DFT results

Calculations on Mo–Cl bond scission in surface-bound Mo((CH3)3CN)2Cl2, yielding Mo((CH3)3CN)2Cl* and Cl*, on a (110) molybdenum surface with 14.3 coadsorbed Al atoms per nm² (1.75 nm² of surface per periodic cell) with rev-vdW-DF2 yield a r(Mo···Cl) of the scissile bond in the transition structure of 3.00 Å, a rigid-slab imaginary frequency at the first-order saddle point, given as a positive number of 32 cm-1, a net charge on the adsorbate at the saddle point (Bader partitioning) of -2.52 e and a change in forward activation energy on including zero-point energy of -0.01 eV.